Computed values

At the DD-PBE0 on HSE06 geometries level, a lanthanum vacancy defect in hexagonal La₂O₃ (charge 0, spin 1/2, about C1 symmetry, nucleus: La with 7 O at 2.27 to 2.93 Å, 4.74 Å from the atom with the most spin) (remark: a lower, rearranged state exists; the state is in doubt; the isotropic part lacks core polarization) shows an isotropic hyperfine constant a_iso of ¹³⁹La of 2.70 MHz and a b(¹³⁹La) (A∥ = a_iso + 2b) of 0.53 MHz.

According to transition-state theory on r2SCAN+rVV10, the reaction 2 C6H5S* → (C6H5S)2 at a full inhibitor layer of benzenethiol (bound by PhSH → C6H5S* + ½ H2; 5.4 per nm²) on bare copper(111) (1.48 nm² supercell) (remark: this method missed its lab check on layers' densities and losses; from a constrained structure, not a true saddle; with estimated vibrations) has an Arrhenius activation energy in the forward direction at 250 °C of 2.02 eV, a forward log10 A (A in s⁻¹, 250 °C) of 13.5 and a log10 of the forward rate constant in s⁻¹ at 250 °C of -6.0.

According to GGA-PBEsol, Ru(0001) with 0.25 ML of adsorbed O (remark: the added element's arrangement is assumed) has a WF of 5.30 eV.

According to HSE06-D3(BJ)//r2SCAN+rVV10, the reaction Sn* + Hhfac(g) → Sn(hfac)* + H* (on O) at a top Sn atom (originally bonded to 5 O) on bare r-SnO₂(110) (r = rutile) (1.29 nm² surface cell) (remark: not checked against measurements; sensitive to the slab's thickness) has a reaction energy for uptake of the ligand of -3.05 eV.

At the B2GP-PLYP-D3(BJ)//ωB97X-D3(BJ) level, vapor-phase In(OH)₂ splitting into neutral In(OH) and OH fragments (remark: not checked against measurements) shows a bond dissociation energy at 0 K of 1.66 eV.

At the B2GP-PLYP-D3(BJ)//ωB97X-D3(BJ) level, the negative-ion formation pathway Sr(O₂CH) + e⁻ → O₂CH⁻ + Sr in the gas phase (remark: not checked against measurements) shows a thermochemical threshold Eth(0 K) of 1.25 eV.

At the r²SCAN level, Ti substituting for Si at the coincidence interface of C54 TiSi2(001) with Ti-terminated TiN(111) (substituting on the most compressed Si site, one antisite atom per 1.38 nm², matched at 7:19 surface cells, rotated by 4.2°, TiN strained by -3.1% and -3.6%, with a the shortest axis and c the longest) (remark: not checked against measurements; an idealized interface, with no sites tried inside the TiN; a lower, rearranged form isn't counted; may not be fully relaxed; the host has moments that may be an artifact; the interface was relaxed in a higher electronic state) shows a bulk-to-segregation-site energy difference for the solute, substitutional in bulk TiSi₂ as reference (negative = exothermic segregation) of -0.36 eV.

According to harmonic transition-state theory on r2SCAN+rVV10//rev-vdW-DF2, CH₂NH* decomposition to CH₂* + NH* on an Si-terminated MnP-type RhSi(011) slab with axes labelled so that b < a < c (remark: the same calculation in rev-vdW-DF2 missed its lab check on barriers) has a log10 of the forward rate constant in s⁻¹ at 200 °C of -2.6, a log10 of the forward rate constant in s⁻¹ at 300 °C of 0.3, a log10 of the forward rate constant in s⁻¹ at 400 °C of 2.4, a log10 of the reverse rate constant in s⁻¹ at 300 °C, per site at unit coverages of 4.9 and a log10 of the reaction probability per gas-surface collision at 300 °C of -3.4.

At the PBE0-D3(BJ)//ωB97X-D3(BJ) level, the gas-phase dissociative electron attachment e⁻ + GeCl4(py) → GeCl3(py)⁻ (as loosely held pieces) + Cl (py: pyridine) (remark: not checked against measurements) shows a thermochemical threshold Eth(0 K) of -0.22 eV.

According to HSE06-D3(BJ)//r2SCAN+rVV10, the ligand transfer F* + SiHCl(CH3)2 → Cl* + SiHF(CH3)2, which hands Cl to the added Zr atom (originally bonded to 6 F) on β-ZrF₄(100) plus one ZrF₄ formula unit (1.54 nm² surface cell) (remark: not checked against measurements) has an E_ads before reaction (negative = bound) of -0.68 eV, an E_rxn, isolated reactants to isolated products of -0.10 eV, an energy of reaction from the isolated reactants to the adsorbed products, without desorption of -0.93 eV and a desorption energy of the product molecule of 0.83 eV.

At the PBEsol ΔSCF on r2SCAN+rVV10 geometries level, a C atom (bonded to H, O and 2 C) of intact adsorbed iPrOH on bare Co(0001) (coverage 1.19 per nm²) shows a binding energy of the C 1s photoemission line (zero at the Fermi level, calibrated using one measured line) of 286.31 eV.

At the RPBE on r2SCAN+rVV10 geometries level, one Au atom on free-standing monolayer h-BN with a single B vacancy, at 4% biaxial tension (remark: the same calculation in r2SCAN+rVV10 missed its lab check) shows an E_bind at the most favourable binding site, free-atom reference, positive when bound of 3.15 eV, a penetration transition-state energy vs. free atom of -2.52 eV, an energy at the most stable site relative to an adatom on the pristine sheet of -3.29 eV and a transition-state energy of through-layer migration, adatom on the pristine layer as reference of -2.66 eV.